Simulation summary

Formula, Space group, Case, Method, Remark, Result
monoclinic HfO2, "P2_1/c, No. 14", "Fe_i, charge +2, spin 2, about Ci symmetry, nucleus: O with 1 Fe at 1.94 Å and 3 Hf at 2.16 to 2.21 Å, 1.94 Å from the atom with the most spin, mean of 2 alike", hybrid DFT (HSE06), -, ¹⁷O A_iso -11.0 MHz; ¹⁷O axial hyperfine parameter b with A∥ = a + 2b -1.60 MHz; e²qQ/h for ¹⁷O 2.00 MHz; asymmetry of the EFG tensor 0.32; Voronoi spin population of the atom 0.095 electrons; Ns↑ − Ns↓ in the atom's PAW sphere 0.005 electrons
α-quartz O2Si, -, "H_i–F_O pair, charge +1, spin 1/2, about C1 symmetry, nucleus: O with 2 Si at 1.59 to 1.64 Å, 2.34 Å from the atom with the most spin", r2SCAN on HSE06 geometries, this charge is never the stable one; in a test radical the isotropic part was over 25% off the all-electron value, ¹⁷O A_iso -13.2 MHz; ¹⁷O axial hyperfine parameter b with A∥ = a + 2b -10.9 MHz